Computed values

Formula & Space group & Functional & Remark & ΔHf [eV per atom] & experimental value \\
\hline
HfO3Zn & Pnma, No. 62 & MACE-MPA-0 (machine-learned potential) & - & -2.75 & - \\
Al2BLuOs2 & P4/mmm, No. 123 & PET-OMat-S (machine-learned potential) & - & -0.46 & - \\
STeV & R-3m, No. 166 & vdW-DF-cx & doubtful: it includes the strain energy of another functional's geometry & -0.75 & - \\
CdMg6S8Zn & P4/mmm, No. 123 & r²SCAN & - & -1.44 & - \\
Au4Ba2Cd2LiZn & C222, No. 21 & OFR2 & doubtful: it includes the strain energy of another functional's geometry & -0.53 & - \\
POBr & P4/nmm & SevenNet-0+D3(BJ) (machine-learned potential) & - & -0.62 & - \\
CdHg3Se2Te2 & Pmm2, No. 25 & r²SCAN & - & -0.32 & - \\
calcium carbodiimide & R-3m, No. 166 & PBEsol & - & -0.95 & formation enthalpy -85 kcal/mol, or -0.921 eV/atom (298 K) \\
Cu2GaScSe4 & I-42m, No. 121 & MACE-MPA-0+D3(BJ) (machine-learned potential) & - & -0.69 & - \\
Cu2Sn & P4/nmm, No. 129 & r2SCAN+SOC & - & 0.04 & - \\
lutetium orthotantalate & C2/m, No. 12 & r2SCAN+D3(BJ)-ATM & - & -3.47 & - \\
In2Pd & I4/mcm, No. 140 & LDA & - & -0.43 & - \\